Simulation summary

wurtzite GaN in P63mc, In on Ga's site next to a vacancy of Ga, charge 0, spin 3/2, about Cs symmetry, nucleus: Ga with 4 N at 1.92 to 1.94 Å, 1.94 Å from the atom with the most spin, mean of 2 alike; r2SCAN on HSE06 geometries; ⁶⁹Ga quadrupole coupling constant: 11.7 MHz; Voronoi atomic spin population ρ: -0.006 electrons